Calculated properties

formula  system  theory  remark  log10 of the reaction rate per bond in 1/s from the Eyring equation at 80 °C with 1 M etchant
Si-O bond breaking by HF2⁻(aq) in SiO2 modeled as a Si(OH)F2-OSiH3 cluster  2 further explicit waters, etchant at 1 mol/L, associative path  ωB97M-V/C-PCM//B3LYP-D4  this method missed its lab check; the change with temperature is unreliable  6.1